At the r2SCAN meta-GGA level, Nb5Si3B in P63/mcm shows a resistivity–mean free path product along the worst axis of 17.6 ×10⁻¹⁶ Ω m².
At the r2SCAN meta-GGA level, AuRh2Y in P4/mmm shows a resistivity–mean free path product along the worst axis of 11.6 ×10⁻¹⁶ Ω m² and a transport spin polarization Pt of -13 %.
According to r2SCAN meta-GGA, Ga5Pd in P2_1/m has a resistivity–mean free path product along the worst axis of 23.3 ×10⁻¹⁶ Ω m².
At the r2SCAN meta-GGA level, Sn2Au9Ag in P-1 shows a resistivity–mean free path product along the worst axis of 19.5 ×10⁻¹⁶ Ω m².
According to r2SCAN meta-GGA, V4Ta2C3P3 in C2/c has a resistivity–mean free path product along the worst axis of 17.0 ×10⁻¹⁶ Ω m².
At the r2SCAN meta-GGA level, Ag2RhCa4 in R-3m shows a resistivity–mean free path product along the worst axis of 23.9 ×10⁻¹⁶ Ω m².
At the r2SCAN meta-GGA level, CuRh3Ni4 in I4/mmm shows a resistivity–mean free path product along the worst axis of 13.0 ×10⁻¹⁶ Ω m² and a transport spin polarization Pt of 17 %.
At the r2SCAN meta-GGA level, Al2Ga3Zn in P-1 shows a resistivity–mean free path product along the worst axis of 7.83 ×10⁻¹⁶ Ω m².
According to r2SCAN meta-GGA, ZrInS2 in P-3m1 has a resistivity–mean free path product along the worst axis of 44.6 ×10⁻¹⁶ Ω m².
At the r2SCAN meta-GGA level, Ga2In2IrSr in Pmma shows a resistivity–mean free path product along the worst axis of 46.1 ×10⁻¹⁶ Ω m².
At the r2SCAN meta-GGA level, ordered Cs0.5Li0.5AmO2 in Cmcm shows a resistivity–mean free path product along the worst axis of 387 ×10⁻¹⁶ Ω m² and a transport spin polarization Pt of 100 %.
At the r2SCAN meta-GGA level, Rh4HfCaSi4 in P4/mmm shows a resistivity–mean free path product along the worst axis of 39.7 ×10⁻¹⁶ Ω m².
At the r2SCAN meta-GGA level, ZnMgCa in Pnma shows a resistivity–mean free path product along the worst axis of 19.9 ×10⁻¹⁶ Ω m².
According to r2SCAN meta-GGA, Al3PtSr3Ge2 in P-62m has a resistivity–mean free path product along the worst axis of 51.4 ×10⁻¹⁶ Ω m².
According to r2SCAN meta-GGA, ZnSr2GeN in P2_1/m has a resistivity–mean free path product along the worst axis of 180 ×10⁻¹⁶ Ω m² and a transport spin polarization Pt of -4 %.
At the r2SCAN meta-GGA level, Co3Fe5 in P4/mmm shows a resistivity–mean free path product along the worst axis of 13.5 ×10⁻¹⁶ Ω m² and a transport spin polarization Pt of 91 %.